gadolinium copper oxide GdCuO$_2$ [R-3m, rhombohedral], (01-12) facet, terminated by O over GdCu
functional: r2SCAN
O surface-atom displacement along the outward normal, referenced to the slab center: -0.17 Å

cobalt aluminum silicide CoAl$_6$Si$_2$ [P-62m, hexagonal], (10-10) facet, terminated by Al over Si
functional: r2SCAN
Al surface-atom displacement along the outward normal, referenced to the slab center: -0.25 Å

strontium zirconium arsenide SrZrAs$_2$ [R-3m, rhombohedral], (0001) facet, terminated by half a plane of Sr over As
functional: r²SCAN+rVV10
Sr surface-atom displacement along the outward normal, referenced to the slab center: -0.33 Å

D0c Pt$_3$Al (101) surface, terminated by Pt over PtAl
functional: r2SCAN
Pt surface-atom displacement along the outward normal, referenced to the slab center: -0.10 Å